Formula	Space group	Theory	Atomic volume [A^3/atom]
Ag3InHfO5	P31m, no. 157	r2SCAN meta-GGA	15
W3C2	Pnma, no. 62	r2SCAN meta-GGA	12
Bi2ScO6	P-62m, no. 189	r2SCAN meta-GGA	11
Y15Fe4ScTa4O40	Pm, no. 6	r2SCAN+U	13
AuTaSbS5	P-1, no. 2	r2SCAN+rVV10	26
CaInO(AsO4)	P-1	r2SCAN+U+rVV10	14
NaZnAl2N3	Pbca, no. 61	r2SCAN+rVV10	11
BiNi2TiO6	Pbcn, no. 60	r2SCAN+U+rVV10	11